First-principles data

Na atom inserted into amorphous Ru50Zr50, relaxation started from the biggest holes in the network, averaged over sites; RPBE on r²SCAN geometries (remark: not checked against measurements; a learned potential made the glass); solution energy (against bulk Na): 1.94 eV; solution energy at the easiest hop's saddle (against bulk Na): 3.32 eV
α-cristobalite SiO2(101) with 4.9 single silanols per nm², reaction Y-O-H* + AlMe3 → Y-O-AlMe2* + CH4 (next cycle's ligand exchange; following O-H* + YCp3 → O-Y(C5H5)2* + CpH and then O-Y(C5H5)2* + H2O → O-Y(C5H5)(OH)* + CpH and then O-Y(C5H5)(OH)* + H2O → O-Y(OH)2* + CpH; the grafted Y is bonded to three O and one OH of the surface), 1.63 nm² cell; HSE06-D3(BJ)//r²SCAN+rVV10 (remark: a surface group had already gained or lost an atom, unlike in the equation; the starting fragment isn't quite the equation's); lowest unoccupied level of the slab (after the step, with any gaseous product gone, relative to vacuum): -1.54 eV
the reaction Ru(dmpd)2(g) + CH3OH(g) → Ru(s) + 2 Hdmpd(g) + HCHO(g), Hdmpd: 2,4-dimethyl-1,3-pentadiene, dmpd: 2,4-dimethylpentadienyl; RPBE//rev-vdW-DF2 (remark: this method missed its lab check, putting depositions too far uphill); electronic reaction energy: -0.65 eV; reaction free energy with each gas at 1 bar (200 °C): -1.92 eV; reaction free energy with each gas at 1 bar (300 °C): -2.16 eV; reaction free energy with each gas at 1 bar (400 °C): -2.40 eV
polar orthorhombic hafnium dioxide in #29, carbon–fluorine complex (CO–FO), charge +2, spin 1/2, on the O site with 3 Hf at a mean 2.10 Å and the O site with 3 Hf at a mean 2.10 Å, about C1 symmetry, nucleus: O with 3 Hf at 2.04 to 2.12 Å, 2.71 Å from the atom with the most spin; r²SCAN on HSE06 geometries (remark: the electron may be partly the host's own; in a test radical the isotropic part was over 25% off the all-electron value); isotropic ¹⁷O hyperfine coupling a: -9.17 MHz; axial ¹⁷O hyperfine coupling b (A∥ = a + 2b): -3.42 MHz
alpha-aluminium oxide in #167, vanadium substituting for aluminum, charge +1, spin 1/2, about C1 symmetry, nucleus: Al with 6 O at 1.85 to 1.96 Å, 3.28 Å from the atom with the most spin; DD-PBE0 on HSE06 geometries (remark: the isotropic part lacks core polarization); isotropic ²⁷Al hyperfine coupling a: 9.14 MHz; axial ²⁷Al hyperfine coupling b (A∥ = a + 2b): 1.12 MHz
amorphous InGaZnO4 with 6.9 OH groups/nm², C atom (in C4H11O3Si; bonded to 2 H, O and C; one of 2 alike) of the adsorbed product of the step O-Si(OEt)3* + H2O → O-Si(OH)(OEt)2* + EtOH (earlier: Si(OEt)4 binds at O-H and loses OEt as EtOH), adsorption density 0.86 nm⁻²; r²SCAN ΔSCF on r²SCAN+rVV10 geometries (remark: its lab check passed, but had no case like this; one small patch, and a learned potential made the glass; the surface is metastable, as it has a lower form; the product may have lower forms); core-level C 1s binding energy (from the vacuum level of the adsorbate-free surface, calibrated to one measured line): 290.90 eV
wurtzite (B4) ZnO with a bare (10-10) surface, surface O atom (bonded to H and 3 Zn; level with the adsorbate-free surface's top heavy atom) beside reacted HBr (split into Br (on Zn) and H (on O)), adsorption density 0.75 nm⁻²; r²SCAN ΔSCF on r²SCAN+rVV10 geometries (remark: its lab check passed, but had no case like this; other products may be lower); core-level O 1s binding energy (from the vacuum level of the adsorbate-free surface, calibrated to one measured line): 537.57 eV; core-level O 1s binding-energy shift (relative to the substrate's own line): 2.10 eV; initial-state part of the O 1s shift (relative to the substrate's own line): 1.04 eV; final-state (screening) part of the O 1s shift (relative to the substrate's own line): 1.06 eV
trigonal tantalum heminitride in #162, platinum substituting for tantalum (PtTa), rich limits from the elemental reference phases or the onset of spontaneous vacancy formation, neglecting secondary compound phases; optB86b-vdW on r²SCAN geometries (remark: not checked against measurements); solution energy (Ta-rich, Pt from bulk Pt): 2.41 eV; solution energy (N-rich, Pt from bulk Pt): 0.86 eV
clean Ge(100)-p(2×2) (buckled dimers) + 4.7 HCl/nm², recoil ejection of H from the surface, outward normal impulse on the hydrogen atom, bound to 1 surface germanium atom and recessed 0.50 Å from the highest atom, 1.28 nm² simulation cell at 0 K; HSE06 on r²SCAN geometries (remark: the same calculation in r2SCAN missed its lab check on differences between elements' cohesive energies); frozen-atom removal energy (to take neutral H far away with every atom frozen): 3.23 eV
Ga-substituted Pbca ZrO2 (antipolar orthorhombic), Ga/(all cations) = 6.25%, compensating O vacancy site fraction = 1.56%, coherent with the (001) plane of the polar phase at 0% biaxial strain, in its own most stable orientation, one SQS supercell (Zr30Ga2O63); HSE06 on r²SCAN+rVV10 geometries (remark: not checked against measurements); computed band gap (counting any defect levels): 5.18 eV
C_O with added H near the a-Al2O3/a-In3GaZn2O8 interface, 2.3 angstroms inside the In3GaZn2O8 (amorphous) from interface 1; HSE06 hybrid DFT (remark: one site in one model; the passivant doesn't stay bonded at the defect); net spin moment (charge state +5): 0.00 μB
single yttrium atom on the (110) face of tantalum; DFT (PBEsol) (remark: the same calculation in r2SCAN+rVV10 missed its lab check on metal adatoms); adsorption energy from the free atom (negative if bound): -5.199 eV
gas-phase oxygen transfer Ir(Me-amd)(CO) + N2O → IrO(Me-amd)(CO) + N2, Me-amd: N,N'-dimethylacetamidinate; PBE0-D3(BJ)//ωB97X-D3(BJ) (remark: the same calculation in ωB97M-V missed its lab check on activation energies; strong spin-orbit coupling is left out; a far lower saddle may exist); activation enthalpy at 298 K (from separated reactants, triplet path): 48.9 kJ/mol
a single Ir adatom on Ti(0001) under 3% of biaxial compression; transition-state theory on RPBE with PBEsol's prefactor (remark: not checked against measurements; probably depends on the cell's size; the program warned about an electronic state; the clean slab's structure differs between functionals); rate per path of hopping in the easiest direction (25 °C): 1.4e+07 s⁻¹; rate per path of hopping in the easiest direction (100 °C): 1.6e+08 s⁻¹; rate per path of hopping in the easiest direction (250 °C): 2.4e+09 s⁻¹; rate per path of hopping in the easiest direction (400 °C): 1.1e+10 s⁻¹
the transition state of the gas-phase protolysis Si(CH3)3(N(CH3)2) + HBr → SiBr(CH3)3 + HN(CH3)2, singlet path, step 2 of 2; ωB97X-D3(BJ); H-N distance (bond that the reaction forms): 1.02 Å; H-N Mayer bond order (bond that the reaction forms): 0.91
orthorhombic lead zirconium oxide, beryllium substituting for zirconium (BeZr); HSE06 hybrid DFT (remark: the host's gap is unsure); transition level above valence band (0/-2): 0.60 eV; transition level below conduction band (0/-2): 3.32 eV